DFT results

formula & system & method & remark & binding energy at the deepest site in the host (free gas as zero, negative if bound, median across 5 cells) [eV] \\
\hline
non-crystalline Sc2O3 & one triplet O2 molecule & rev-vdW-DF2 on r2SCAN+rVV10 geometries & not checked against measurements; a learned potential made the glass; the search can miss sites where the gas takes an electron or reacts; in some cells the gas is partly an ion, which semilocal DFT favours, or some of the gas's spin passes to the glass & 1.33 \\